{"formula": "(0001)-oriented wurtzite Al0.67Sc0.33N between shorted (111)-oriented platinum electrodes", "case": "8 cation planes thick, ordered alloy with zigzag chains of the rarer cation, fcc Pt strained to fit the film, abrupt single-domain model, with 1 N removed and 1 O added for each outermost cation at its top interface, polarized away from the top interface", "xc": "PBEsol on r2SCAN+rVV10 geometries", "remark": "not checked against measurements; includes any change in the interface's reconstruction", "energy of replacing N at the stoichiometric interface, relative to N2 and O2 at 0 K, uncorrected [eV per N replaced]": -2.99}
{"formula": "a shorted capacitor of wurtzite AlN (0001) between Pt(111) electrodes", "case": "8 cation planes thick, fcc Pt strained to fit the film, abrupt single-domain model, with 1 N removed and 1 O added for each outermost cation at its top interface, polarized toward the top interface", "xc": "PBEsol on r2SCAN+rVV10 geometries", "remark": "not checked against measurements; an electrode reconstructed; an electrode reconstructed in the reference capacitor; includes any change in the interface's reconstruction", "energy of replacing N at the stoichiometric interface, relative to N2 and O2 at 0 K, uncorrected [eV per N replaced]": -2.44}